Computed values

| Crystal | Symmetry | System | Functional | Computed minimum direct band gap [eV] |
|---|---|---|---|---|
| rhombohedral NbKO3 | - | +2% biaxial strain in the (11-20) plane, other dimensions held | HSE12s | 5.099 |
| ZnMg3Ge2O8 | P-3m1 | on the lattice of Mg3ZnSi2O8 | DFT-HSE06 | 5.394 |